rev-vdW-DF2 predicts that an ordered monolayer of the phosphonic acid C18H39O3P (R-PO(OH)2 → RPO3H* + H*, R = octadecyl, H* on a surface anion) on adsorbate-free GaN(10-10) (Γ = 4.06 molecules nm⁻², 2/cell) (remark: protons moved, so the layer isn't quite the equation's product) has a number of gauche bonds in the tails of 0 per cell, a mean number of bonds to the surface of 1.5 per molecule and a mean bond length from the molecule's O to the surface's Ga of 1.85 Å.